DFT results

| Crystal | Symmetry | System | Functional | Remark | Result |
|---|---|---|---|---|---|
| single adsorbed Ru atom on Ru(0001) surface-alloyed with Co to 25% of the top layer | - | - | transition-state theory on r2SCAN+rVV10 with PBEsol's prefactor | not checked against measurements; the added element's arrangement is assumed | rate per path of hopping in the easiest direction (25 °C) 1200 s⁻¹; rate per path of hopping in the easiest direction (100 °C) 97000 s⁻¹; rate per path of hopping in the easiest direction (250 °C) 1.4e+07 s⁻¹; rate per path of hopping in the easiest direction (400 °C) 2.3e+08 s⁻¹ |
| zinc-blende InAs | F-43m | O on As's site, charge +1 | r2SCAN meta-GGA | the host's gap nearly or wholly closes in this functional; rough, as an atom is too loosely held to be harmonic | on-site force constant of O (softest direction) 2.7 eV/Å²; on-site force constant of O (intermediate direction) 9.1 eV/Å²; on-site force constant of O (stiffest direction) 9.1 eV/Å² |
| vanadium–vacancy pair, with V substituting for W and the vacancy on the Se sublattice, in free-standing single-layer 2H-WSe2 | - | - | HSE06 hybrid DFT | such values missed their lab check | transition level above valence band (-1/-2) 2.15 eV; transition level below conduction band (-1/-2) -0.07 eV; transition level relative to the vacuum level (-1/-2) -3.33 eV |
| HfO2(-111) (monoclinic, hydroxylated, 2.3 terminal OH nm⁻² + 2.3 bridging OH nm⁻²) | - | surface O atom (bonded to H and Hf, and to Ru of the adsorbate; accepting an H bond from O; 0.1 Å above the adsorbate-free surface's top heavy atom) beside the adsorbed product of the step Ru(chd)(CO)3 → Ru(chd)(CO)2* + CO (chd = 1,3-cyclohexadiene), surface concentration Γ = 0.76 nm⁻² | HSE06 ΔSCF on r2SCAN+rVV10 geometries | its lab check passed, but had no case like this; the product may have lower forms | core-level O 1s binding energy (from the vacuum level of the adsorbate-free surface, calibrated to one measured line) 536.29 eV; core-level O 1s binding-energy shift (relative to the substrate's own line) 1.10 eV |